DFT results

Formula	Space group	Case	Functional	Remark	Result	observed
CaIn2O4	I4/mmm	-	rev-vdW-DF2	-	hole conductivity effective mass (directional harmonic mean) 1.591 m0	-
SiGe4C3	I-42m	-	PBEsol	-	hole conductivity effective mass (directional harmonic mean) 0.261 m0	-
GeS2	P3121	-	PBEsol	-	hole conductivity effective mass (directional harmonic mean) 0.961 m0; polycrystalline shear modulus in the Voigt-Reuss-Hill approximation 10.06 GPa; Young's modulus E in the Hill approximation 26.97 GPa; elastic modulus C11 35.81 GPa; elastic modulus C12 26.73 GPa	GeS2 (amorphous): shear modulus = 8.9 GPa, Young's modulus = 20 GPa
C14H18Br2At2N2	P-1	+0.75% uniaxial strain along [100]	r2SCAN	doubtful	hole conductivity effective mass (directional harmonic mean) 3.691 m0	-
Mg2BeCd3Te6	P3m1	-	PBEsol	-	hole conductivity effective mass (directional harmonic mean) 0.275 m0; polycrystalline shear modulus in the Voigt-Reuss-Hill approximation 13.90 GPa; Young's modulus E in the Hill approximation 37.50 GPa; elastic modulus C11 60.47 GPa; elastic modulus C12 30.81 GPa	-
K2SeCl2Br4	I4/m	-	WC	doubtful	hole conductivity effective mass (directional harmonic mean) 1.999 m0	-
SnZrO3	P4mm	+1% uniaxial strain along [110], other dimensions held	PBEsol	-	hole conductivity effective mass (directional harmonic mean) 0.509 m0	-
SeF6	Im-3m	at 6 GPa	r2SCAN+D3(BJ)	doubtful	hole conductivity effective mass (directional harmonic mean) 4.514 m0	-
Cd3STe2	Imm2	-	r2SCAN	-	hole conductivity effective mass (directional harmonic mean) 0.234 m0	-
C32H22CuN8O4S4	P1	-	rVV10+SOC	doubtful	hole conductivity effective mass (directional harmonic mean) 3.146 m0	-
C5H8NO3PTe	P21/c	-	rVV10	doubtful	hole conductivity effective mass (directional harmonic mean) 4.410 m0	-
K2BaMnV2O8	P-3m1	+2% biaxial strain in the (11-20) plane	r2SCAN	doubtful	hole conductivity effective mass (directional harmonic mean) 8.257 m0	-